Q: What does PBEsol give for Ge on W's site at the 1/2⟨111⟩ edge dislocation in W (Im-3m) (Burgers vector 1/2⟨111⟩, line along ⟨112⟩, glide plane (110), one defect per 7.7 Å of line)?
A: The shortest interatomic distance to Ge in the bulk crystal is 2.75 Å and the Löwdin charge of Ge in the bulk is -0.43 e.